DFT results

With r2SCAN, we obtain for B incorporated on the O sublattice in wurtzite beryllia [P6_3mc] (q = -3) a 5th shortest B–Be interatomic distance of 1.78 Å, a k_stretch(B–Be) for the 5th nearest Be of 7.8 eV/Å², a 6th shortest B–Be interatomic distance of 1.98 Å and a k_stretch(B–Be) for the 6th nearest Be of 1.2 eV/Å².